DFT results

Q: What does r2SCAN+rVV10 give for an N atom (in C2H6N; bonded to 2 C, and to Ir of the surface) of the adsorbed product of the step Ti(NMe2)3* → Ti(NMe2)2* + NMe2* (earlier: Ti(NMe2)4 dissociates at its bond to NMe2) on Ir(111) (clean surface) (coverage 0.98 per nm²) (remark: the product may have lower forms)?
A: The N-C bond distance is 1.44 Å, the adsorbate–surface N–Ir bond length is 1.98 Å and the vertical position with respect to the top non-H surface atom prior to adsorption is 2.2 Å.

Q: What does HSE06 on r2SCAN geometries give for an O atom (bonded to 1 In and 2 Zn at 1.92 to 2.02 Å) in a-InGaZnO (In:Ga:Zn = 1:3:6) (defect-free, quenched sample 7) (remark: such values missed their lab check; a learned potential made the glass)?
A: The ¹⁷O quadrupolar coupling constant C_Q is 5.79 MHz.

Task: estimate the r²SCAN result for migration of the C interstitial in WN (space group Pm-3m, No. 221) (on the way C takes a site of N and pushes that atom out, at the highest saddle for diffusion in three dimensions, C next to 1 N) (remark: rough, from a coarse k-mesh).
Answer: defect relaxation volume 10.2 Å^3

Q: What does r2SCAN+rVV10 give for Hf(NEtMe)4 adsorbed on bare GaAs(110) (coverage 0.55 per nm², intact) (remark: this method missed its lab check)?
A: The binding energy to the surface (negative if bound) is -1.77 eV.

Task: estimate the rev-vdW-DF2 result for a parallel bilayer of H-WTe2 on SnS2 in AbC AbA stacking (sites lettered from the bottom, anions in capitals, strained to a common lattice) (remark: not checked against measurements; rough, as the gap is nearly or fully closed).
Answer: out-of-plane potential difference (top minus bottom, in vacuum) 328.3 mV, interlayer shear mode of rigid layers 17.2 cm⁻¹ and ω_LBM (rigid layers) 27.2 cm⁻¹

Q: What does ωB97M-V/C-PCM//B3LYP-D4 give for the H3PO4-promoted aqueous hydrolysis of the Si-Si bond of Si(OH)3-SiH3 (Si cluster model) (3 further explicit waters, etchant at 1 mol/L, associative path) (remark: this method missed its lab check)?
A: The ΔG(separated reactants → intermediate adduct) at 25 °C is 63.6 kJ mol⁻¹.

Q: What does r2SCAN with a full core hole give for an O atom (of a hydroxyl; neighbours Ga at 1.85 Å (which has 4 O), Zn at 1.97 Å (4 O); H at 0.971 Å; 0.97 Å from the defect) at interstitial H (charge +1; as a hydroxyl; nearest metals Ga at 2.4 Å, Zn at 2.6 Å, Ga at 2.7 Å, Zn at 2.9 Å and Ga at 3.1 Å) in amorphous ternary oxide containing gallium and zinc in a mole ratio of 1 to 1 (1 eV broadening, energy scale calibrated to ZnO's measured peak) (remark: not checked against measurements; a learned potential made the glass)?
A: The cross-section at the top of the only O K-edge NEXAFS peak is 1.54 Mb.

Q: What does PBEsol on HSE06 geometries give for substitutional W on the Hf site paired with substitutional S on the O site in baddeleyite-type HfO2 (charge -1, spin 3/2, on the O site with 3 Hf at a mean 2.08 Å, about C1 symmetry, nucleus: W with 5 O at 2.02 to 2.20 Å and 1 S at 2.29 Å, part of the defect and with the most spin)?
A: The spin-up minus spin-down electron count in the atom's Voronoi cell is 1.988 electrons.